triclinic GeSe3Ti in P-1, no. 2 was studied in r²SCAN+rVV10, where its layer thickness between outermost nuclei equals 3.47 Å, its layer strain when freed equals -0.2 %, its layer spacing in the crystal equals 6.53 Å and its shortest contact between layers equals 3.76 Å.